Computed values

ZrSnPtS6 in P3m1, In substituting for Zr, 1 in 4 by rVV10 → calculated largest spacing between adjacent energy levels near the Fermi level 0.479 eV, calculated occupied-unoccupied gap 0.000 eV
Mg2AgO6I in R3, #146, neutral magnesium self-interstitial, 40-atom supercell by r²SCANh (remark: doubtful) → calculated largest spacing between adjacent energy levels near the Fermi level 1.615 eV